RPBE//rev-vdW-DF2 gives RhCl/Rh(211) (remark: the same calculation in rev-vdW-DF2 missed its lab check) a formation energy E_f with respect to solid rhodium and gaseous HCl and H2 of -0.76 eV.
r2SCAN+rVV10//rev-vdW-DF2 predicts that adsorbed cyclo[C(C(CH2)(CH3))CHCHC(CH3)(O)CHCH] on the Ru(10-11) surface (remark: the same calculation in rev-vdW-DF2 missed its lab check) has a ΔEf (vs. CH4(g), H2O(g), H2(g)) of 7.30 eV.